First-principles data

## AgRuO4 (I4_1/a, #88), u: 1.3, j: 0.2, bands: r2scan, kelvin: 600
r2SCAN+DMFT on the frontier bands at 600 K with U = 1.3 eV and J = 0.2 eV results
instantaneous local moment along one axis by DMFT on the frontier bands: 0.96 μB